Task: estimate the r²SCAN result for Ga₂Ti₅As₂ (space group Cmce, orthorhombic).
Answer: absolute value of the nuclear quadrupole coupling constant of arsenic 30.9 MHz and frequency of the uppermost As NQR line 16.6 MHz

Task: estimate the r²SCAN result for ZrTa4Nb (space group P-3m1).
Answer: absolute value of the nuclear quadrupole coupling constant of niobium 36.1 MHz and frequency of the uppermost Nb NQR line 6.02 MHz